Simulation summary

Crystal; Space group; System; Theory; Result
WSe2 (tungsten(IV) selenide); P-6m2; P = 2 GPa; DFT (r2SCAN); effective mass of electrons 0.51 m0
TaSiSe2; P63/mmc; -; r2SCAN+SOC; mean density of states in a window of roughly ±0.2 eV centred on E_F 0.334 states/eV per atom